| formula | symmetry | case | functional | remark | result |
|---|---|---|---|---|---|
| Ir_i in amorphous ZrSiO4 | - | charge state q = 0, arithmetic mean over cells | DFT-r2SCAN | not checked against measurements; a learned potential made the glass; a lower path may be missing | barrier to migrate 10 Å from its lowest site 2.30 eV |
| gaseous MoF6 | - | name: molybdenum hexafluoride | binary-encounter-Bethe (BEB) theory on G0W0 levels//ωB97X-D3(BJ) | not checked against measurements | electron-impact ionization rate coefficient (Maxwellian electrons, kT = 2 eV) 1.8e-17 m³/s; electron-impact ionization rate coefficient (Maxwellian electrons, kT = 3 eV) 3.7e-16 m³/s; electron-impact ionization rate coefficient (Maxwellian electrons, kT = 5 eV) 4.8e-15 m³/s; electron-impact ionization rate coefficient (Maxwellian electrons, kT = 10 eV) 4.1e-14 m³/s |
| gas-phase ion-pair formation e⁻ + AlMe2(Me-amd) → AlMe(Me-amd)⁺ + CH3⁻ + e⁻ | - | Me-amd: N,N'-dimethylacetamidinato | CCSD(T)//ωB97X-D3(BJ) | not checked against measurements | thermochemical threshold energy at 0 K 8.53 eV |
| reaction Si2H6* → 2 SiH3* on Si-terminated CoSi2(111) precovered with 3.4 (EtCp) per nm² | - | simulation cell of 1.49 nm² in the surface plane | harmonic transition-state theory on rev-vdW-DF2 | this method missed its lab check on clean surfaces' barriers; the layer has a lower arrangement that the search missed; DFT didn't follow the whole path | log10 of the forward rate constant in s⁻¹ (200 °C) -11.7; log10 of the forward rate constant in s⁻¹ (300 °C) -7.9; log10 of the forward rate constant in s⁻¹ (400 °C) -5.2; log10 of the reaction probability per collision from the gas (300 °C, if the layer doesn't block it) -20.1 |
| bulk CuCl crystal | F-43m | etch reaction CuCl(s) + NH3(g) → CuCl(NH3)(g) | HSE06-D3(BJ)//r2SCAN+rVV10 | only r2SCAN+rVV10 has a lab check's verdict | overall reaction energy per atom removed 0.71 eV |
| Ru atom occupying the N lattice site of a freestanding h-BN single layer | - | - | r2SCAN+rVV10 | the conduction band edge is a weakly bound state; such values missed their lab check | transition level below conduction band (+1/0) 4.90 eV; transition level below conduction band (0/-1) 2.00 eV |
| vacancy-compensated layered hexagonal AlN (buckling fixed at zero, 12.5 cation% Ca, 4.17% of N sites vacant) | - | no applied stress, one SQS realization with cell contents Al42Ca6N46 | DFT (LDA) | the same calculation in HSE06 missed its lab check | calculated band gap (counting any defect levels) 0.36 eV |
| extra Y atom in hydrogenated amorphous silicon carbide (SiC:H) with 42% H | - | q = +3, average of the lowest-energy sites of the cells | DFT-r2SCAN | this method missed its lab check; the glass is a bond-switching model | distance from Y to its nearest atom 2.10 Å |
| ordered Hf0.5Zr0.5O2 | Pc | defect pair of gallium on the hafnium site and tungsten on the hafnium site, polar orthorhombic phase, Hf and Zr in alternate (001) planes, charge -1, spin 1, about C1 symmetry, nucleus: Zr with 7 O at 2.02 to 2.31 Å, 3.41 Å from the atom with the most spin | DD-PBE0 on HSE06 geometries | hardly checked against measurements for such a metal; the isotropic part is numerically unsure by about 3 MHz; the isotropic part lacks core polarization | isotropic ⁹¹Zr hyperfine coupling a -5.69 MHz |
| a-In-Ga-O (cation ratio In:Ga = 2:1) | - | O atom (bonded to 3 In and 1 Ga; 3.07 Å from the defect) at an O vacancy (charge 0; the missing O was bonded to 2 In and 1 Ga; nearest metals Ga at 1.6 Å, In at 1.9 Å, In at 2.6 Å, Ga at 3.1 Å and In at 3.6 Å) | DFT-r2SCAN | not checked against measurements; a learned potential made the glass; with the core hole its sign may differ | initial-state O 1s binding-energy shift (relative to its element's mean in the defect-free film) 0.09 eV; initial-state O 1s binding-energy shift (relative to the same atom without the defect) 0.14 eV |
| a-In-Ga-O (cation ratio In:Ga = 3:1) | - | O atom (bonded to 3 In and 1 Ga; 2.57 Å from the defect) at an O vacancy (charge +2; the missing O was bonded to 2 In and 2 Ga; nearest metals Ga at 2.0 Å, Ga at 2.1 Å, In at 2.6 Å, In at 2.7 Å and In at 3.6 Å) | DFT-r2SCAN | such values missed their lab check; a learned potential made the glass | quadrupole coupling C_Q of ¹⁷O -2.49 MHz; field-gradient asymmetry η 0.62 |
| (10-10)-oriented LaCl3 surface | - | ligand transfer Cl* + Sn(acac)2 → acac* + SnCl(acac), which hands acac to a top La atom (originally bonded to 8 Cl), lateral cell area of 1.96 nm² | HSE06-D3(BJ)//r2SCAN+rVV10 | not checked against measurements | energy of the most strongly bound state found (relative to the separated reactants) -2.24 eV; reaction energy (from the most strongly bound state found to the separated products) 1.47 eV |
| a-Ga-Zn-O (cation ratio Ga:Zn = 2:1) | - | O atom (bonded to 1 Ga and 2 Zn at 1.85 to 1.99 Å), no defects, quench #8 | LAK on r2SCAN geometries | such values missed their lab check; a learned potential made the glass | quadrupole coupling C_Q of ¹⁷O -3.12 MHz |
| beta-Si3N4 | P63/m | C on Si's site next to Ge on Si's site, net spin 0 μB at charge -2 and 1 μB at charge -3, in a metastable form at charge -2 | DFT-r2SCAN | one charge is never the lowest (negative U); one vibration describes it poorly; from an extrapolated curve; such values missed their lab check | Huang Rhys factor (charge -3, from the geometry of charge -2) 51 |
| Ru | P63/mmc | pair of substitutional aluminum (replacing ruthenium) and interstitial boron atoms, separated by 2.10 Å, 2 host atoms adjacent to both, 5 Ru around B, 96-site supercell | DFT-r2SCAN | - | change in the relaxation volume on pairing -0.6 Å³; largest displacement of a host atom 0.13 Å; Bader charge of Al 2.08 e; shortest Al-Ru distance 2.53 Å; displacement of Al off the lattice site 0.20 Å; Bader charge of B -0.40 e |
| monoclinic HfO2 | P21/c | S on O's site next to interstitial H, on the O site with 3 Hf neighbours at a mean 2.08 Å, net spin 1 μB at charge +2 and 0 μB at charge +1 | DFT-r2SCAN | it has rearranged away from the named sites; one charge is never the lowest (negative U); this method missed its lab check | transition level above valence band (+2/+1) 0.69 eV; transition level below conduction band (+2/+1) 3.90 eV |